Computed values

When lanthanum titanium trioxide [P-3m1] is calculated with GGA-PBE, the formation energy is -2.89 eV/atom.
When Al5InSb6 [P31m] is calculated with r²SCAN, the formation energy is -0.26 eV/atom.
When Ba2SrHf3O9 [Cmmm] is calculated with PW91 (remark: doubtful: it includes the strain energy of another functional's geometry), the formation energy is -3.36 eV/atom.
We ran WC on Lu2GaAlS5O [Cm] (remark: doubtful: it includes the strain energy of another functional's geometry) and found that its formation energy is -1.59 eV/atom.